First-principles data

crystal & symmetry & case & functional & shear modulus [GPa] & elastic modulus [GPa] & experimental value \\
\hline
Eu2AlSiO6 & P4/mmm & - & DFT (r2SCAN) & 140 & 347 & - \\
Ba1 Nd1 O6 V2 & P4/mmm, #123 & - & DFT (PBE) & 96 & 244 & - \\
Al1 As2 O6 Tl1 & P$\bar{3}$, #147 & - & r2SCAN+rVV10 & 33 & 80 & - \\
dilithium octasulfide & C2, #5 & - & DFT (r2SCAN) & 4.7 & 12 & - \\
Lu1 Ru3 Si2 & P6/mmm, #191 & - & DFT (r2SCAN) & 91.1 & 237 & - \\
calcium boride & Pm$\bar{3}$m, #221 & - & DFT (PBE) & 85 & 214 & Young's modulus = 451 GPa (298 K) \\
Cu3Au-type VPt$_3$ & - & spin-paired calculation & DFT (PBE) & 97 & 258 & - \\
CsLiZrSe3 & Cmcm & no spin & DFT (r2SCAN) & 22 & 54 & - \\